Simulation summary

Crystal & Symmetry & Case & Functional & min. optical phonon freq. at Γ (imag. as negative) [1/cm] \\
\hline
SiGe & R-3m & +2% uniaxial strain along [11-20] & PET-MAD-S 1.6 (machine-learned potential) & 90.44 \\